Relaxed structures from a DFT study of these cases:
- MoCl5 adsorbed on a full inhibitor layer of (dimethylamino)trimethylsilane (bound by SiMe3(NMe2) → SiC5H14N* + ½ H2; 1.9 per nm²) on bare cubic TaN(100), distorted
- MoCl5 adsorbed on a full inhibitor layer of (dimethylamino)trimethylsilane (bound by SiMe3(NMe2) → SiC5H14N* + ½ H2; 1.9 per nm²), less one molecule per cell, on bare cubic TaN(100), distorted
- the reaction MoCl5 → MoCl4* + Cl* at a full inhibitor layer of (dimethylamino)trimethylsilane (bound by SiMe3(NMe2) → SiC5H14N* + ½ H2; 1.9 per nm²), less one molecule per cell, on bare cubic TaN(100), distorted

They can include metastable forms and reference structures, such as a clean host or a free molecule. Learned potentials proposed many of the starting structures, and made any amorphous part.

A slab (C15Cl5H42MoN51Si3Ta48, net moment 2.6 μB), relaxed in r2SCAN+rVV10 with the first 32 atoms held:
165
Lattice="12.4087 0 0 0 12.4087 0 0 0 22.5" pbc="T T F"
N 0 0 6
N 3.102 0 6
N 6.204 0 6
N 9.306 0 6
Ta 1.551 1.551 6
Ta 4.653 1.551 6
Ta 7.755 1.551 6
Ta 10.858 1.551 6
N 0 3.102 6
N 3.102 3.102 6
N 6.204 3.102 6
N 9.306 3.102 6
Ta 1.551 4.653 6
Ta 4.653 4.653 6
Ta 7.755 4.653 6
Ta 10.858 4.653 6
N 0 6.204 6
N 3.102 6.204 6
N 6.204 6.204 6
N 9.306 6.204 6
Ta 1.551 7.755 6
Ta 4.653 7.755 6
Ta 7.755 7.755 6
Ta 10.858 7.755 6
N 0 9.306 6
N 3.102 9.306 6
N 6.204 9.306 6
N 9.306 9.306 6
Ta 1.551 10.858 6
Ta 4.653 10.858 6
Ta 7.755 10.858 6
Ta 10.858 10.858 6
N 4.67 1.354 8.046
N 4.681 7.571 8.036
N 7.71 7.92 8.03
N 10.83 1.37 8.118
N 1.576 1.723 8.07
N 7.76 1.714 8.098
Ta 3.312 3.094 8.108
Ta 9.476 3.11 8.125
N 1.579 4.462 8.095
N 10.867 4.821 8.122
Ta 2.951 6.205 8.137
Ta 6.384 6.158 8.109
N 10.888 7.552 8.12
N 1.548 7.926 8.074
N 7.758 10.648 8.089
N 1.544 10.663 8.137
N 4.625 11.023 8.145
N 10.831 10.996 8.084
Ta 2.91 12.386 8.119
Ta 9.121 12.377 8.111
Ta 0.135 0.023 8.216
Ta 6.071 3.14 8.236
N 7.799 4.484 8.249
N 4.662 4.827 8.173
Ta 9.14 6.225 8.178
Ta 9.44 9.249 8.165
Ta 3.263 9.273 8.191
Ta 12.288 3.054 8.284
Ta 0.167 6.224 8.264
Ta 12.265 9.248 8.295
Ta 6.037 9.316 8.258
Ta 6.351 12.345 8.262
Ta 4.7 1.59 10.143
Ta 7.781 1.458 10.155
Ta 10.888 4.528 10.185
Ta 1.501 4.705 10.174
Ta 7.838 7.744 10.224
Ta 4.623 7.908 10.224
Ta 10.929 10.756 10.176
Ta 1.535 10.857 10.189
Ta 11.024 1.541 10.345
N 3.08 3.075 10.263
N 3.132 6.165 10.314
Ta 4.801 10.937 10.348
N 3.104 12.395 10.314
N 9.362 12.394 10.312
Ta 1.466 1.537 10.374
N 9.32 3.041 10.353
N 9.315 6.119 10.356
N 6.183 6.278 10.352
Ta 1.473 7.673 10.418
Ta 11.017 7.779 10.391
N 9.33 9.317 10.405
N 3.078 9.371 10.428
Ta 7.664 10.878 10.407
N 6.22 0.086 10.513
N 6.254 2.96 10.518
Ta 4.746 4.621 10.465
Ta 7.594 4.601 10.535
N 12.319 6.112 10.542
N 6.263 9.302 10.483
N 12.394 12.313 10.524
N 0.073 3.154 10.604
N 0.097 9.337 10.638
H 3.917 0.964 12.203
Mo 6.096 5.815 12.516
H 10.143 11.9 12.487
C 1.617 1.453 12.584
H 9.693 6.218 12.641
C 1.526 7.167 12.575
C 7.754 11.197 12.609
H 5.666 1.098 12.655
N 11.063 1.376 12.743
H 1.468 6.077 12.701
Cl 7.71 7.631 12.686
Cl 4.621 7.769 12.668
H 8.103 12.237 12.692
Cl 4.335 4.158 12.834
N 11.084 7.844 12.788
H 9.368 9.085 12.812
H 2.76 11.152 12.801
N 4.83 11.543 12.802
H 1.936 0.46 12.904
C 4.715 0.613 12.872
H 8.979 1.73 12.885
H 2.412 2.148 12.883
Cl 7.765 4.161 12.931
H 0.037 4.319 12.938
H 11.869 11.845 12.939
H 2.493 7.434 12.998
H 9.997 3.154 13.084
H 10.894 9.91 13.054
H 8.546 10.611 13.08
C 10.922 12.356 13.098
H 0.844 10.357 13.153
C 9.915 2.097 13.314
H 11.289 5.807 13.26
C 10.502 6.556 13.273
C 10.328 9.011 13.287
C 3.631 10.962 13.429
H 3.746 9.886 13.526
Si 0.185 1.937 13.59
Si 0.299 7.95 13.643
Si 6.349 11.168 13.789
H 4.4 0.948 13.865
C 0.123 3.767 13.874
C 0.735 9.724 14.034
H 10.629 12.235 14.147
H 1.068 4.063 14.341
H 10.123 6.651 14.294
H 9.853 1.969 14.403
H 10.183 8.963 14.375
H 3.434 11.398 14.417
H 11.721 4.067 14.541
H 5.999 8.725 14.477
H 6.838 1.126 14.598
H 1.697 9.696 14.551
H 0.019 10.186 14.716
C 6.14 9.705 14.914
C 6.597 0.154 15.034
Cl 6.031 5.974 14.952
H 0.415 0.082 15.27
C 0.202 1.152 15.294
H 12.387 6.124 15.363
C 0.122 7.203 15.355
H 7.058 9.659 15.511
H 5.324 9.888 15.619
H 5.753 0.29 15.715
H 7.45 12.264 15.652
H 11.693 1.307 15.867
H 1.011 1.63 15.856
H 1.056 7.411 15.885
H 11.723 7.658 15.936

A slab (C15Cl5H42MoN51Si3Ta48, net moment 2.6 μB), relaxed in r2SCAN+rVV10 with the first 32 atoms held:
165
Lattice="12.4087 0 0 0 12.4087 0 0 0 22.5" pbc="T T F"
N 0 0 6
N 3.102 0 6
N 6.204 0 6
N 9.306 0 6
Ta 1.551 1.551 6
Ta 4.653 1.551 6
Ta 7.755 1.551 6
Ta 10.858 1.551 6
N 0 3.102 6
N 3.102 3.102 6
N 6.204 3.102 6
N 9.306 3.102 6
Ta 1.551 4.653 6
Ta 4.653 4.653 6
Ta 7.755 4.653 6
Ta 10.858 4.653 6
N 0 6.204 6
N 3.102 6.204 6
N 6.204 6.204 6
N 9.306 6.204 6
Ta 1.551 7.755 6
Ta 4.653 7.755 6
Ta 7.755 7.755 6
Ta 10.858 7.755 6
N 0 9.306 6
N 3.102 9.306 6
N 6.204 9.306 6
N 9.306 9.306 6
Ta 1.551 10.858 6
Ta 4.653 10.858 6
Ta 7.755 10.858 6
Ta 10.858 10.858 6
N 4.667 1.356 8.045
N 4.676 7.576 8.038
N 7.706 7.922 8.032
N 10.825 1.376 8.115
N 1.572 1.726 8.073
N 7.759 1.72 8.096
Ta 3.309 3.094 8.111
Ta 9.474 3.117 8.127
N 1.579 4.463 8.095
N 10.866 4.826 8.12
Ta 2.949 6.206 8.135
Ta 6.38 6.16 8.111
N 10.887 7.554 8.115
N 1.549 7.929 8.075
N 7.755 10.649 8.087
N 1.54 10.668 8.138
N 4.625 11.027 8.141
N 10.827 10.997 8.085
Ta 2.908 12.389 8.116
Ta 9.117 12.379 8.111
Ta 0.129 0.029 8.219
Ta 6.069 3.143 8.237
N 4.659 4.828 8.17
Ta 9.137 6.227 8.171
Ta 9.435 9.249 8.172
Ta 3.261 9.278 8.188
Ta 12.286 3.059 8.283
N 7.794 4.487 8.252
Ta 0.167 6.227 8.26
Ta 6.037 9.319 8.267
Ta 12.263 9.251 8.294
Ta 6.353 12.35 8.251
Ta 4.695 1.602 10.141
Ta 7.782 1.465 10.152
Ta 10.886 4.535 10.182
Ta 1.5 4.712 10.173
Ta 7.837 7.761 10.227
Ta 4.624 7.917 10.228
Ta 10.928 10.763 10.177
Ta 1.535 10.863 10.19
Ta 11.023 1.544 10.344
N 3.077 3.083 10.266
N 3.133 6.172 10.311
Ta 4.801 10.933 10.346
N 3.105 12.399 10.309
N 9.362 12.4 10.311
Ta 1.465 1.539 10.375
N 9.319 3.048 10.355
N 9.31 6.127 10.352
N 6.185 6.284 10.354
Ta 1.473 7.678 10.416
Ta 11.012 7.786 10.389
N 9.332 9.327 10.416
N 3.076 9.376 10.429
Ta 7.67 10.877 10.404
N 6.218 0.088 10.499
N 6.255 2.964 10.52
Ta 4.746 4.623 10.466
Ta 7.592 4.605 10.538
N 12.316 6.12 10.537
N 6.265 9.306 10.494
N 12.395 12.317 10.527
N 0.072 3.16 10.601
N 0.096 9.341 10.636
H 3.917 0.966 12.199
Mo 6.095 5.821 12.519
H 10.144 11.904 12.487
H 5.667 1.104 12.646
C 1.618 1.457 12.584
H 9.693 6.223 12.639
C 1.524 7.165 12.572
C 7.758 11.205 12.604
N 11.064 1.38 12.742
H 1.455 6.074 12.696
Cl 7.709 7.636 12.688
Cl 4.619 7.774 12.671
H 8.104 12.246 12.684
Cl 4.334 4.163 12.835
N 11.084 7.849 12.787
H 9.365 9.087 12.827
H 2.764 11.155 12.802
N 4.834 11.547 12.799
H 1.936 0.464 12.906
C 4.718 0.618 12.866
H 8.979 1.732 12.885
H 2.413 2.152 12.884
Cl 7.764 4.166 12.934
H 0.034 4.322 12.936
H 11.871 11.85 12.94
H 2.492 7.421 12.997
H 9.996 3.157 13.081
H 10.892 9.915 13.054
H 0.847 10.359 13.144
H 8.551 10.624 13.077
C 10.923 12.36 13.098
C 9.915 2.101 13.313
H 11.29 5.812 13.255
C 10.503 6.56 13.27
C 10.33 9.015 13.293
C 3.637 10.967 13.429
H 3.753 9.892 13.529
Si 0.185 1.941 13.589
Si 0.3 7.953 13.64
Si 6.354 11.175 13.785
H 4.404 0.953 13.859
C 0.122 3.771 13.873
C 0.741 9.727 14.027
H 10.63 12.24 14.147
H 1.067 4.069 14.337
H 10.125 6.653 14.292
H 9.854 1.975 14.402
H 10.196 8.966 14.382
H 3.441 11.405 14.417
H 11.721 4.071 14.54
H 5.999 8.733 14.474
H 1.704 9.698 14.541
H 6.839 1.134 14.59
H 0.027 10.191 14.711
C 6.148 9.712 14.911
C 6.602 0.163 15.028
Cl 6.027 5.981 14.953
H 0.415 0.087 15.27
C 0.202 1.157 15.294
H 12.387 6.13 15.361
C 0.123 7.208 15.353
H 7.07 9.662 15.5
H 5.338 9.899 15.622
H 7.457 12.276 15.645
H 5.758 0.297 15.711
H 11.692 1.312 15.866
H 1.01 1.635 15.856
H 1.059 7.415 15.881
H 11.726 7.665 15.934

A slab (C10Cl5H28MoN50Si2Ta48, net moment 0.1 μB), relaxed in r2SCAN+rVV10 with the first 32 atoms held:
144
Lattice="12.4087 0 0 0 12.4087 0 0 0 22.5" pbc="T T F"
N 0 0 6
N 3.102 0 6
N 6.204 0 6
N 9.306 0 6
Ta 1.551 1.551 6
Ta 4.653 1.551 6
Ta 7.755 1.551 6
Ta 10.858 1.551 6
N 0 3.102 6
N 3.102 3.102 6
N 6.204 3.102 6
N 9.306 3.102 6
Ta 1.551 4.653 6
Ta 4.653 4.653 6
Ta 7.755 4.653 6
Ta 10.858 4.653 6
N 0 6.204 6
N 3.102 6.204 6
N 6.204 6.204 6
N 9.306 6.204 6
Ta 1.551 7.755 6
Ta 4.653 7.755 6
Ta 7.755 7.755 6
Ta 10.858 7.755 6
N 0 9.306 6
N 3.102 9.306 6
N 6.204 9.306 6
N 9.306 9.306 6
Ta 1.551 10.858 6
Ta 4.653 10.858 6
Ta 7.755 10.858 6
Ta 10.858 10.858 6
Ta 9.127 0.007 8.112
N 4.628 1.361 8.083
N 1.55 1.739 8.072
N 7.731 1.72 8.119
Ta 3.27 3.109 8.146
Ta 9.489 3.093 8.141
Ta 12.211 3.083 8.09
N 1.516 4.471 8.064
N 7.742 4.467 8.134
N 4.607 4.828 8.124
Ta 9.141 6.185 8.108
N 4.588 7.576 8.092
N 10.819 7.571 8.123
N 1.543 7.926 8.07
N 7.759 7.919 8.107
Ta 3.266 9.309 8.148
Ta 9.459 9.311 8.119
N 1.525 10.668 8.117
N 7.76 10.688 8.086
N 4.626 11.046 8.078
N 10.853 11.038 8.07
Ta 2.911 12.403 8.144
N 10.833 1.376 8.201
Ta 6.05 3.102 8.217
N 10.835 4.806 8.187
Ta 2.881 6.198 8.208
Ta 6.28 6.193 8.206
Ta 6.053 9.33 8.195
Ta 0.129 0.032 8.259
Ta 0.109 6.202 8.292
Ta 12.252 9.255 8.291
Ta 6.325 12.361 8.288
Ta 7.662 1.49 10.184
Ta 4.711 1.619 10.175
Ta 4.751 4.737 10.232
Ta 7.598 4.744 10.233
Ta 7.621 7.629 10.206
Ta 4.747 7.664 10.199
Ta 10.893 10.735 10.183
Ta 1.489 10.915 10.178
Ta 1.504 1.428 10.255
N 0.07 3.096 10.344
N 3.118 3.119 10.322
N 9.176 3.079 10.295
Ta 1.571 4.776 10.268
N 9.255 6.213 10.332
N 3.112 9.301 10.331
N 9.246 9.267 10.304
Ta 4.712 10.844 10.311
N 9.27 12.371 10.28
Ta 1.483 7.754 10.419
Ta 10.961 7.86 10.369
Ta 7.622 10.933 10.394
N 3.111 12.394 10.376
Ta 10.862 1.568 10.499
Ta 10.83 4.529 10.501
N 3.138 6.235 10.459
N 12.298 6.179 10.546
N 6.228 9.26 10.48
N 0.107 9.362 10.54
N 12.3 12.359 10.512
N 6.101 0.063 10.582
N 6.208 3.119 10.593
N 6.185 6.214 10.93
H 9.965 10.311 12.209
Mo 11.959 2.997 12.488
H 4.147 8.57 12.528
H 11.762 10.463 12.538
C 1.536 7.848 12.625
C 7.618 11.048 12.626
Cl 1.432 1.363 12.727
Cl 1.489 4.585 12.723
N 10.944 8.488 12.731
H 2.558 10.621 12.707
N 4.684 10.628 12.671
H 4.822 1.244 12.758
Cl 10.264 1.273 12.828
Cl 10.124 4.566 12.815
H 8.843 8.238 12.786
H 2.129 8.744 12.828
C 10.826 9.967 12.807
H 5.864 8.874 12.917
H 8.384 11.77 12.94
H 2.118 7.006 13.012
C 4.843 9.21 13.086
H 7.923 10.089 13.06
H 3.296 12.184 13.051
H 6.509 1.589 13.159
C 3.396 11.117 13.211
C 5.643 0.982 13.44
H 9.77 6.861 13.411
C 9.722 7.943 13.371
Si 6.066 11.558 13.465
Si 0.065 8.034 13.72
H 10.584 10.312 13.816
H 4.592 9.087 14.144
H 11.837 5.663 14.347
H 3.305 10.899 14.28
H 5.321 1.313 14.431
H 9.595 8.336 14.386
H 0.649 10.41 14.444
C 12.093 6.6 14.829
Cl 12.049 2.967 14.911
C 0.375 9.461 14.909
C 6.081 11.066 15.274
H 0.592 6.407 15.408
H 6.398 10.034 15.436
H 11.303 6.847 15.543
H 1.22 9.15 15.533
H 11.948 9.651 15.587
H 5.126 11.22 15.783
H 6.813 11.707 15.775

A slab (C10Cl5H28MoN50Si2Ta48, net moment 0.2 μB), relaxed in r2SCAN+rVV10 with the first 32 atoms held:
144
Lattice="12.4087 0 0 0 12.4087 0 0 0 22.5" pbc="T T F"
N 0 0 6
N 3.102 0 6
N 6.204 0 6
N 9.306 0 6
Ta 1.551 1.551 6
Ta 4.653 1.551 6
Ta 7.755 1.551 6
Ta 10.858 1.551 6
N 0 3.102 6
N 3.102 3.102 6
N 6.204 3.102 6
N 9.306 3.102 6
Ta 1.551 4.653 6
Ta 4.653 4.653 6
Ta 7.755 4.653 6
Ta 10.858 4.653 6
N 0 6.204 6
N 3.102 6.204 6
N 6.204 6.204 6
N 9.306 6.204 6
Ta 1.551 7.755 6
Ta 4.653 7.755 6
Ta 7.755 7.755 6
Ta 10.858 7.755 6
N 0 9.306 6
N 3.102 9.306 6
N 6.204 9.306 6
N 9.306 9.306 6
Ta 1.551 10.858 6
Ta 4.653 10.858 6
Ta 7.755 10.858 6
Ta 10.858 10.858 6
N 10.852 4.831 8.04
N 4.643 1.335 8.075
N 7.801 1.598 8.145
N 1.586 1.739 8.125
Ta 3.302 3.068 8.136
Ta 9.478 3.086 8.138
N 7.748 4.45 8.136
N 4.616 4.802 8.103
Ta 9.123 6.212 8.076
N 4.6 7.552 8.078
N 10.768 7.683 8.119
N 1.6 7.94 8.074
N 7.754 7.936 8.106
N 1.559 10.644 8.095
N 7.618 10.739 8.066
N 4.64 11.041 8.107
N 11.013 10.955 8.105
Ta 9.254 12.257 8.132
Ta 2.926 12.389 8.135
Ta 0.205 0.02 8.172
N 10.873 1.376 8.152
Ta 6.045 3.055 8.204
N 1.563 4.508 8.205
Ta 2.865 6.21 8.15
Ta 6.283 6.182 8.212
Ta 0.15 6.258 8.165
Ta 3.309 9.316 8.158
Ta 6.008 9.319 8.224
Ta 9.362 9.453 8.163
Ta 12.35 3.074 8.32
Ta 12.342 9.215 8.368
Ta 6.261 12.372 8.395
Ta 7.713 1.472 10.22
Ta 4.739 4.74 10.221
Ta 7.586 4.75 10.23
Ta 10.748 4.657 10.16
Ta 7.62 7.617 10.203
Ta 4.762 7.668 10.193
Ta 10.907 10.776 10.193
Ta 1.501 10.873 10.182
N 9.388 0.056 10.312
Ta 4.73 1.584 10.345
N 3.097 3.117 10.26
N 9.217 3.102 10.337
N 3.072 6.173 10.306
N 9.263 6.229 10.343
N 3.15 9.296 10.335
N 3.154 12.353 10.296
Ta 1.531 1.494 10.412
N 12.399 6.202 10.403
Ta 1.471 7.8 10.41
Ta 10.961 7.853 10.366
N 9.278 9.252 10.353
Ta 4.827 10.836 10.384
Ta 7.74 10.944 10.403
N 12.342 12.374 10.376
Ta 10.997 1.699 10.453
N 6.277 3.122 10.47
Ta 1.32 4.431 10.461
N 6.293 9.261 10.46
N 6.197 0.041 10.693
N 0.044 9.395 10.673
N 6.176 6.201 10.932
N 11.755 3.672 11.473
H 4.135 8.49 12.365
H 10.115 5.63 12.606
C 1.566 7.865 12.614
H 8.197 9.732 12.64
C 7.92 10.782 12.576
Cl 4.562 2.072 12.694
Mo 0.315 2.659 12.683
Cl 1.599 0.616 12.787
N 10.983 7.564 12.759
H 5.88 8.455 12.795
H 2.219 8.718 12.831
N 4.99 10.398 12.781
Cl 10.673 1.279 12.863
Cl 1.944 4.471 12.856
H 11.878 5.645 12.872
H 8.88 7.741 12.919
H 2.069 6.984 13.021
C 4.922 8.93 12.998
H 2.893 10.634 12.959
H 11.842 10.642 12.989
H 8.764 11.363 12.971
C 10.94 6.126 13.124
H 9.791 9.24 13.209
H 3.849 12.08 13.328
C 9.786 8.17 13.368
C 3.807 11 13.432
Si 0.066 8.252 13.598
H 6.648 1.052 13.723
Si 6.506 10.972 13.705
C 12.166 10.077 13.867
H 4.629 8.693 14.024
H 10.764 6.006 14.196
H 0.682 10.553 14.205
C 6.446 0.262 14.442
H 9.745 7.969 14.445
H 3.757 10.741 14.498
H 11.426 10.241 14.655
H 6.872 8.784 14.943
H 5.526 0.519 14.967
Cl 0.258 2.762 15.061
H 7.259 0.257 15.177
C 6.661 9.825 15.191
H 0.455 6.428 15.271
C 0.166 7.481 15.3
H 0.947 8.017 15.849
H 7.506 10.196 15.779
H 11.658 7.57 15.888
H 5.789 9.845 15.851

A slab (C10H28N50Si2Ta48), relaxed in r2SCAN+rVV10 with the first 32 atoms held:
138
Lattice="12.4087 0 0 0 12.4087 0 0 0 22.5" pbc="T T F"
N 0 0 6
N 3.102 0 6
N 6.204 0 6
N 9.306 0 6
Ta 1.551 1.551 6
Ta 4.653 1.551 6
Ta 7.755 1.551 6
Ta 10.858 1.551 6
N 0 3.102 6
N 3.102 3.102 6
N 6.204 3.102 6
N 9.306 3.102 6
Ta 1.551 4.653 6
Ta 4.653 4.653 6
Ta 7.755 4.653 6
Ta 10.858 4.653 6
N 0 6.204 6
N 3.102 6.204 6
N 6.204 6.204 6
N 9.306 6.204 6
Ta 1.551 7.755 6
Ta 4.653 7.755 6
Ta 7.755 7.755 6
Ta 10.858 7.755 6
N 0 9.306 6
N 3.102 9.306 6
N 6.204 9.306 6
N 9.306 9.306 6
Ta 1.551 10.858 6
Ta 4.653 10.858 6
Ta 7.755 10.858 6
Ta 10.858 10.858 6
N 4.647 1.355 8.086
N 10.807 1.369 8.133
N 7.773 1.724 8.114
Ta 3.292 3.096 8.138
Ta 9.481 3.101 8.129
N 1.575 4.475 8.109
N 4.586 4.834 8.121
N 10.854 4.837 8.098
Ta 9.134 6.206 8.107
N 4.604 7.588 8.091
N 10.832 7.584 8.094
N 7.752 7.926 8.12
N 1.531 7.96 8.065
N 1.541 10.68 8.11
N 7.732 10.666 8.075
N 4.633 11.041 8.093
N 10.83 11.034 8.092
Ta 2.919 12.4 8.115
Ta 9.114 12.374 8.138
Ta 0.096 0.018 8.207
N 1.584 1.738 8.15
Ta 6.077 3.111 8.214
Ta 12.297 3.089 8.227
N 7.779 4.469 8.164
Ta 2.89 6.241 8.151
Ta 6.278 6.186 8.208
Ta 3.263 9.317 8.164
Ta 9.453 9.315 8.158
Ta 0.132 6.248 8.265
Ta 6.048 9.332 8.259
Ta 12.257 9.281 8.278
Ta 6.331 12.365 8.281
Ta 1.414 1.513 10.245
Ta 7.673 1.49 10.199
Ta 10.954 1.547 10.232
Ta 4.7 1.645 10.176
Ta 10.917 4.548 10.184
Ta 1.461 4.671 10.198
Ta 4.756 4.728 10.234
Ta 7.611 7.609 10.221
Ta 4.758 7.675 10.202
Ta 10.943 10.883 10.194
Ta 1.423 10.993 10.208
Ta 7.603 4.739 10.259
N 9.281 6.18 10.341
Ta 10.942 7.829 10.316
N 3.1 9.301 10.332
N 9.297 9.307 10.336
Ta 4.739 10.81 10.315
N 3.07 0.033 10.353
N 9.325 0.034 10.385
N 3.108 3.125 10.374
N 9.307 3.089 10.37
N 3.102 6.174 10.399
Ta 1.487 7.705 10.386
Ta 7.682 10.939 10.394
N 12.313 6.154 10.547
N 6.265 9.257 10.517
N 0.074 9.363 10.547
N 6.097 0.062 10.569
N 6.235 3.111 10.62
N 0.028 3.102 10.694
N 12.369 0.017 10.835
N 6.176 6.198 10.955
C 1.474 7.614 12.629
H 4.017 8.626 12.562
H 10.215 10.014 12.558
C 7.67 11.02 12.637
N 10.895 8.007 12.692
N 4.688 10.634 12.693
H 4.915 1.229 12.836
H 11.139 5.004 12.837
H 8.784 8.054 12.794
H 2.578 10.58 12.784
H 9.48 6.434 12.913
H 5.76 8.812 12.921
H 11.959 9.833 12.927
H 3.268 12.201 12.92
H 2.24 6.901 12.966
H 1.783 8.591 13.023
H 7.973 10.04 13.028
H 8.444 11.727 12.974
C 4.765 9.21 13.111
C 10.964 9.431 13.11
H 6.598 1.531 13.226
C 9.614 7.47 13.21
C 3.404 11.162 13.209
H 0.4 4.706 13.278
C 5.726 0.936 13.512
C 11.931 5.307 13.531
Si 12.324 7.143 13.475
Si 6.112 11.504 13.475
H 4.531 9.104 14.176
H 10.723 9.538 14.173
H 9.564 7.553 14.303
H 3.349 11.07 14.3
H 5.428 1.248 14.517
H 11.605 5.012 14.532
C 12.348 7.703 15.272
C 6.126 10.963 15.278
H 0.254 8.741 15.388
H 6.44 9.926 15.407
H 0.679 7.085 15.791
H 11.398 7.57 15.797
H 5.173 11.101 15.796
H 6.862 11.586 15.796

A slab (C10Cl5H28MoN50Si2Ta48, net moment 2.1 μB), relaxed in r2SCAN+rVV10 with the first 32 atoms held:
144
Lattice="12.4087 0 0 0 12.4087 0 0 0 22.5" pbc="T T F"
N 0 0 6
N 3.102 0 6
N 6.204 0 6
N 9.306 0 6
Ta 1.551 1.551 6
Ta 4.653 1.551 6
Ta 7.755 1.551 6
Ta 10.858 1.551 6
N 0 3.102 6
N 3.102 3.102 6
N 6.204 3.102 6
N 9.306 3.102 6
Ta 1.551 4.653 6
Ta 4.653 4.653 6
Ta 7.755 4.653 6
Ta 10.858 4.653 6
N 0 6.204 6
N 3.102 6.204 6
N 6.204 6.204 6
N 9.306 6.204 6
Ta 1.551 7.755 6
Ta 4.653 7.755 6
Ta 7.755 7.755 6
Ta 10.858 7.755 6
N 0 9.306 6
N 3.102 9.306 6
N 6.204 9.306 6
N 9.306 9.306 6
Ta 1.551 10.858 6
Ta 4.653 10.858 6
Ta 7.755 10.858 6
Ta 10.858 10.858 6
Ta 9.129 0.011 8.116
N 4.616 1.374 8.089
N 1.559 1.732 8.101
N 7.736 1.729 8.09
Ta 3.259 3.136 8.14
Ta 9.495 3.101 8.135
Ta 12.213 3.083 8.14
N 1.517 4.486 8.058
N 7.756 4.472 8.112
N 10.848 4.824 8.076
N 4.668 4.856 8.125
Ta 9.146 6.194 8.136
N 4.654 7.561 8.102
N 10.85 7.568 8.113
N 1.563 7.912 8.075
N 7.764 7.936 8.098
Ta 3.277 9.282 8.13
Ta 9.478 9.298 8.126
N 1.55 10.661 8.105
N 7.775 10.685 8.092
N 4.63 11.035 8.084
N 10.845 11.034 8.094
Ta 2.909 12.396 8.123
N 10.835 1.371 8.204
Ta 6.058 3.119 8.225
Ta 2.922 6.194 8.208
Ta 6.067 9.34 8.232
Ta 0.132 0.029 8.273
Ta 0.136 6.213 8.276
Ta 6.37 6.189 8.262
Ta 12.274 9.256 8.271
Ta 6.337 12.366 8.268
Ta 7.708 1.463 10.164
Ta 4.714 1.619 10.172
Ta 4.737 4.679 10.206
Ta 7.717 7.659 10.184
Ta 4.715 7.777 10.178
Ta 10.899 10.732 10.178
Ta 1.487 10.902 10.172
Ta 1.481 1.412 10.331
N 0.15 3.083 10.322
N 3.135 3.089 10.341
N 9.206 3.071 10.291
Ta 1.634 4.787 10.257
Ta 10.967 7.747 10.348
N 9.291 9.278 10.34
Ta 4.738 10.829 10.316
N 3.119 12.386 10.347
N 9.292 12.355 10.296
Ta 10.875 4.47 10.41
Ta 7.638 4.694 10.388
N 9.333 6.162 10.354
Ta 1.475 7.789 10.429
N 3.107 9.322 10.355
Ta 7.629 10.92 10.421
Ta 10.89 1.541 10.47
N 6.215 3.084 10.522
N 12.359 6.133 10.503
N 3.166 6.275 10.456
N 6.277 9.252 10.516
N 12.303 12.331 10.538
N 6.115 0.058 10.551
N 6.13 6.264 10.632
N 0.046 9.351 10.554
Mo 11.972 3.069 12.408
C 1.413 7.924 12.643
H 4.239 8.528 12.562
C 7.608 11.095 12.642
H 4.699 1.208 12.67
Cl 1.605 4.545 12.71
N 10.86 7.735 12.69
H 2.604 10.489 12.689
N 4.718 10.603 12.675
H 11.113 10.687 12.654
Cl 1.543 1.291 12.811
Cl 10.265 1.405 12.809
Cl 7.735 4.676 12.793
H 10.159 5.723 12.755
H 8.75 7.692 12.828
H 9.468 9.32 12.843
H 5.955 8.883 12.911
H 2.227 8.584 12.96
H 8.413 11.768 12.965
H 3.254 12.089 13.047
H 6.371 1.674 13.062
H 11.904 5.928 13.068
H 1.636 6.957 13.103
C 4.931 9.195 13.099
H 7.838 10.124 13.092
H 0.36 11.063 13.096
C 10.918 6.349 13.228
C 9.591 8.303 13.188
C 3.405 11.028 13.204
C 5.542 1.024 13.354
C 11.921 10.425 13.357
Si 12.301 8.58 13.453
Si 6.047 11.622 13.454
H 4.703 9.074 14.162
H 5.193 1.374 14.33
H 10.704 6.343 14.298
H 9.555 8.272 14.282
H 3.315 10.805 14.273
H 11.556 10.779 14.326
Cl 11.593 3.591 14.693
C 12.316 8.177 15.281
C 6.057 11.197 15.279
H 0.181 7.14 15.478
H 6.392 10.179 15.482
H 0.668 8.812 15.747
H 11.374 8.39 15.791
H 5.094 11.352 15.771
H 6.771 11.871 15.763
